{"compound": "RbNiBr3", "space_group": "P63/mmc", "system": "neutral Ni vacancy, 30-atom cell", "method": "PBEsol", "remark": "not the ground state", "total magnetic moment per cell [μ_B]": 8, "largest atomic spin magnetic moment [μ_B]": 1.240}